When Ga6Y2La [P6/mmm] is calculated with DFT-r2SCAN, the average atomic basin volume of lanthanum from Bader analysis is 22.9 Å3, the average atomic basin volume of yttrium from Bader analysis is 17.6 Å3 and the average atomic basin volume of gallium from Bader analysis is 23.2 Å3.